Calculated properties

## TiVAl2 (P4/mmm), (110) surface, 3.8 Å film
r2SCAN+rVV10 results
density of states within about 0.2 eV of the Fermi level: 0.471 states/eV per atom
spin polarisation near the Fermi level: -10.21 %
largest spin moment on one atom: 0.829 μB

## Au3Co2Ti3 (P-62m, hexagonal), (10-10) surface, 5.9 Å film
vdW-DF3-opt2 results
density of states within about 0.2 eV of the Fermi level: 1.136 states/eV per atom

## Al2GaMg2 (P2/m, monoclinic), (001) surface, 13.8 Å film
r2SCAN+D3(BJ) results
density of states within about 0.2 eV of the Fermi level: 0.492 states/eV per atom

## MoTa2N3 (P-6m2, hexagonal), (11-20) surface, 8.7 Å film
HISS results
density of states within about 0.2 eV of the Fermi level: 0.251 states/eV per atom

## AlPd7Ge2 (I4/mmm, tetragonal), (100) surface, 8.0 Å film
r2SCAN results
density of states within about 0.2 eV of the Fermi level: 0.357 states/eV per atom

## In4SbTe3 (I4/mmm, tetragonal), (100) surface, 15.3 Å film
HSE06 results
remark: doubtful
density of states within about 0.2 eV of the Fermi level: 0.338 states/eV per atom

## Mn3C2 (R-3c), (0001) surface, 6.6 Å film
r2SCAN results
density of states within about 0.2 eV of the Fermi level: 0.471 states/eV per atom
spin polarisation near the Fermi level: -72.41 %
largest spin moment on one atom: 2.874 μB

## Ag4HfSc (P4/mmm, tetragonal), (101) surface, 13.0 Å film
HSE06 results
density of states within about 0.2 eV of the Fermi level: 0.575 states/eV per atom

## VCaGe3 (P63/mmc, hexagonal)
PBEsol results
density of states within about 0.2 eV of the Fermi level: 0.396 states/eV per atom
shear modulus (Hill average): 53.17 GPa
Young's modulus (Hill average): 134.2 GPa
elastic constant C11: 167.6 GPa
elastic constant C12: 79.64 GPa
elastic constant C13: 49.87 GPa

## C40 VSi2 (P6422, hexagonal)
LDA results
density of states within about 0.2 eV of the Fermi level: 0.583 states/eV per atom

## InCuTiMg (P4mm, tetragonal)
PBEsol results
density of states within about 0.2 eV of the Fermi level: 0.782 states/eV per atom
mean Fermi velocity: 2.692 10⁵ m/s
shear modulus (Hill average): 42.39 GPa
Young's modulus (Hill average): 108.5 GPa
elastic constant C11: 127.3 GPa
elastic constant C12: 59.72 GPa

## GaRhY (Pnma, orthorhombic), (010) surface, 8.5 Å film
r2SCAN+SOC results
density of states within about 0.2 eV of the Fermi level: 0.672 states/eV per atom

## CaPt6B2 (P6/mmm), (10-11) surface, 7.2 Å film
r2SCAN results
density of states within about 0.2 eV of the Fermi level: 0.569 states/eV per atom

## Zn3Ni4Ge (I4/mmm, tetragonal), (100) surface, 7.7 Å film
r2SCAN results
density of states within about 0.2 eV of the Fermi level: 0.502 states/eV per atom

## Sn5In2 (Immm, orthorhombic), (100) surface, 5.0 Å film
HSEsol results
remark: doubtful
density of states within about 0.2 eV of the Fermi level: 0.511 states/eV per atom

## Au2PdHf (Pmmn, orthorhombic), (001) surface, 10.0 Å film
HSE06 results
density of states within about 0.2 eV of the Fermi level: 0.422 states/eV per atom